Computed values

Q: What does LDA give for monoclinic AgSbTe [C2/m, No. 12]?
A: The DOS near E$_F$ (about ±0.4 eV) is 0.324 states/eV per atom.

Task: estimate the GGA-PBEsol result for C14 Laves phase BaNa$_2$ [P6$_3$/mmc, No. 194].
Answer: DOS near E$_F$ (about ±0.4 eV) 0.822 states/eV per atom

Task: estimate the TPSS result for Sn incorporated on the Nb sublattice (4-fold site) in tetragonal Nb$_3$Si$_2$ (niobium silicide) [P4/mbm, No. 127] (1 of 18 replaced).
Answer: DOS near E$_F$ (about ±0.4 eV) 0.534 states/eV per atom

Task: estimate the HSE result for monoclinic ordered NaSbSe$_{0.5}$S$_{1.5}$ [Pm, No. 6].
Answer: D$_{calc}$ 4.007 g cm⁻³, nearest-neighbor distance averaged over all atoms 2.655 Å, a-axis length 7.116 Å, lattice constant b 3.977 Å, lattice parameter c 7.197 Å and angle between the a and c axes of the conventional cell 109.1 °

Q: What does rVV10 give for a nanosheet of monoclinic ordered Mg$_{0.5}$Zn$_{0.5}$Sn$_2$O$_3$ [Cm, No. 8] (1L) (remark: doubtful)?
A: The VBM depth below vacuum is 5.14 eV.

Q: What does HSE give for the tetragonal intermetallic TiFe$_2$Al$_5$ (100) surface [I4/mmm, No. 139] (d$_{slab}$ = 5.9 Å)?
A: The electron work function is 4.35 eV.

Q: What does r²SCAN give for the tetragonal ordered Sr$_3$In$_{0.5}$Al$_{0.5}$ (100) surface [I4/mmm, No. 139] (d$_{slab}$ = 11.4 Å)?
A: The electron work function is 2.68 eV.

Task: estimate the r²SCAN result for MgCd3Zn2Se6 [Cm].
Answer: volume per atom 26.3 Å³/atom